the surface reaction CH<sub>2</sub>C(O)CHNCHO_ads → OCHNCHCO_ads + CH<sub>2</sub>_ads over Cu(111) was studied in rev-vdW-DF2 (remark: not checked against measurements), where its reaction energy E<sub>rxn</sub>, non-interacting separate adsorbates equals 1.41 eV.
Ruddlesden-Popper Sr3Sn2O7 (stress-free, space group Cmc21, the ideal Ruddlesden-Popper cell's axes a ≤ b) was studied in LDA (remark: the same calculation in r2SCAN+rVV10 missed its lab check), where its soft-mode frequency ω<sub>s</sub> in the a direction equals 144 cm-1, its soft phonon frequency for polarization along b equals 144 cm-1, its soft-mode frequency ω<sub>s</sub> in the c direction equals 159 cm-1, its relative contribution of the soft mode to the lattice dielectric constant along a equals 0.18, its fractional soft-mode contribution to ε<sub>ion</sub> along b equals 0.18 and its c-axis soft-mode contribution normalized to the c-axis ionic dielectric constant equals 0.14.
Within r²SCAN+rVV10, an O atom (bonded to C, and to 2 Mo of the surface) of intact adsorbed RuCpEt(CO)2 on Mo(110) slab with a p(2×1) array of O adatoms in threefold-coordinated hollows (½ monolayer) (surface concentration Γ = 0.89 nm⁻²) is found to have an O-C bond distance of 1.29 angstrom, a distance from O to the nearest surface Mo atom of 2.18 angstrom, a longest adsorbate–surface O–Mo bond of 2.33 angstrom and a height along the surface normal, measured from the adsorbate-free slab's topmost heavy atom of 0.7 angstrom.
A N substitutional in diamond-cubic germanium [Fd-3m, #227] (total magnetization (μB): 0 for q = +1, 1 for q = 0) was studied in HISS (remark: such values missed their lab check), where its vertical emission energy for radiative electron capture at charge state +1 equals 0.48 eV, its vertical absorption energy for exciting an electron from the defect at charge 0 to the conduction band equals 0.55 eV, its E<sub>em</sub>^vert (h⁺ capture, initial q = 0) equals 0.51 eV and its vertical optical ionization energy, hole to the valence band, initial charge state +1 equals 0.58 eV.
a two-atom system of uncharged Zr and Hg in free space (lowest unrestricted SCF solution located) was studied in scalar-relativistic r²SCAN, where its N↑ − N↓ at 0.35 Å separation equals 0.00, its N↑ − N↓ at 0.4 Å separation equals 4, its N↑ − N↓ at 0.5 Å separation equals 4, its N↑ − N↓ at 0.6 Å separation equals 4, its N↑ − N↓ at 0.7 Å separation equals 4 and its N↑ − N↓ at 0.8 Å separation equals 2.
Within a mean-field microkinetic model on optB88-vdW//rev-vdW-DF2 (worse than guessing on published processes), thermal ALD of Mo3Si on Si-terminated Mo3Si(110) from Mo((CH3)3CN)2(N(CH3)2)2, then SiH3N(CH3)2 (doses: 10 Pa for 2 s then 100 Pa for 10 s, with 5 s purges) (remark: this model missed its lab check; growth from the precursor alone may be false; the model has no sink for the precursor's carbon, so any that stays limits growth; saturation is unsure, as dense layers rebuild the surface; no growth of Mo3Si, with solid Si3N4 favoured; that may be false, as this functional puts deposition too far uphill; not yet steady) is found to have a net per-cycle Mo growth at 100 °C of 0.012 atoms/nm², a net per-cycle Si growth at 100 °C of 0.00 atoms/nm², a net per-cycle Mo growth at 200 °C of 0.030 atoms/nm² and a net per-cycle Si growth at 200 °C of 0.00 atoms/nm².
Within transition-state theory on r²SCAN+rVV10, the reaction Mo(CO)6 → Mo(CO)5* + CO at a full inhibitor layer of trimethoxy(propyl)silane (bound by Si(nPr)(OMe)3 + H* → SiC5H13O2* + CH4O; 2.8 per nm²) on amorphous SiO2 with 4.1 OH per nm² (1.45 nm² cell, gas at 10 Pa) (remark: not checked against measurements; from a constrained structure, not a true saddle; one patch of a glass that a learned potential made; the final products' energy is unknown; the slab has a lower form; with estimated vibrations) is found to have a log₁₀ of the net reaction rate per surface site (s⁻¹) at 150 °C, side reactions ignored of -38.5, a log₁₀ of the net reaction rate per surface site (s⁻¹) at 250 °C, side reactions ignored of -31.2 and a log₁₀ of the net reaction rate per surface site (s⁻¹) at 350 °C, side reactions ignored of -26.3.
Within r²SCAN-D4/SMD//B3LYP-D4, the aqueous oxidation of the Si-Ge bond of SiH2(GeH3)-GeH3 (a cluster model of SiGe) by peracetic acid with HF (microsolvated by 3 additional waters, 1 M etchant with its components preassociated, oxidation in a single step) (remark: this method missed its lab check; the change with temperature is unreliable; ωB97M-V's barriers for Ge and SiGe are far above those from measured etch rates) is found to have a log10 of the Eyring rate constant per bond (s⁻¹) at 80 °C and 1 M preassociated etchant of -0.7.
A surface Si atom (bonded to 4 Ti and 3 Si, and to Si of the adsorbate; level with the adsorbate-free surface's top heavy atom) beside reacted SiH2(NHtBu)2 (split into C8H21N2Si (on Si and Ti) and H (on Si)) on bare (001) surface of C54-TiSi<sub>2</sub> (surface concentration Γ = 0.64 nm⁻²) was studied in r²SCAN+rVV10 (remark: the thin slab distorts; the surface is metastable, as it has a lower form; other products may be lower), where its smallest bonded Si–Ti distance equals 2.50 angstrom, its longest Si–Ti bond length equals 2.84 angstrom, its length of the shortest silicon–silicon bond equals 2.54 angstrom, its maximum Si–Si bond length equals 2.60 angstrom and its distance from Si to the bonded Si atom of the adsorbate equals 2.30 angstrom.
Within HSE06 on r²SCAN geometries, N dopant on the Si lattice site at the positive (interstitial) Frank partial in silicon (Si) [Fd-3m, #227] (Burgers vector 1/3⟨111⟩, line along ⟨110⟩, fault plane (111), core structure: 5/7 ring, with every atom fourfold, one defect per 15.4 Å of line) (remark: the same calculation in r2SCAN missed its lab check) is found to have a dislocation binding energy for a Fermi level 0.19 eV above the valence band maximum, positive if attractive of 2.28 eV and a dislocation binding energy for a Fermi level 0.8 eV above the valence band maximum, positive if attractive of 2.48 eV.
Within harmonic transition-state theory on r²SCAN+rVV10//rev-vdW-DF2, the surface reaction CCH<sub>2</sub>CH<sub>2</sub>CCCH<sub>2</sub>CHC_ads → CCH<sub>2</sub>CH<sub>2</sub>C_ads + CCH<sub>2</sub>CHC_ads over Ir(211) (remark: the same calculation in rev-vdW-DF2 missed its lab check on barriers) is found to have a log10 k<sub>fwd</sub> (s⁻¹) at 200 °C of -1.2, a log10 k<sub>fwd</sub> (s⁻¹) at 300 °C of 1.3, a log10 k<sub>fwd</sub> (s⁻¹) at 400 °C of 3.0 and a base-10 logarithm of the per-site reverse rate constant in s⁻¹ at 300 °C and unit coverages of -3.1.
A Ga atom (neighbours O at 1.81, 1.82 and 1.86 Å; H at 1.58 Å; nearest metal Ga at 2.88 Å; 1.58 Å from the defect) at an O vacancy holding one H (charge -1; as H on metal; the missing O was bonded to 3 In and 1 Ga; nearest metals In at 2.0 Å, Ga at 2.1 Å, In at 2.2 Å, In at 2.4 Å and Ga at 3.2 Å) in amorphous oxide of In and Ga in the atomic ratio 1:1 was studied in LAK on r²SCAN geometries (remark: such values missed their lab check; a learned potential made the glass; it may ionize in a larger cell; metals trap two of the electrons, and in HSE06 such forms are almost never as stable as charge +1), where its ⁷¹Ga quadrupolar coupling constant C_Q equals -8.8 MHz and its quadrupolar asymmetry equals 0.41.